crystal  system  theory  remark  ¹¹⁵In nuclear quadrupole coupling constant (C_Q) [MHz]  EFG tensor asymmetry
amorphous indium gallium oxide with an atomic In:Ga ratio of 1:1  In atom (bonded to 5 O; 3.54 Å from the defect) at interstitial H (charge +1; as a hydroxyl; nearest metals Ga at 2.4 Å, Ga at 2.5 Å, Ga at 2.5 Å, Ga at 2.6 Å and In at 3.2 Å)  r²SCAN  such values missed their lab check, which had only other elements; a learned potential made the glass  234  0.85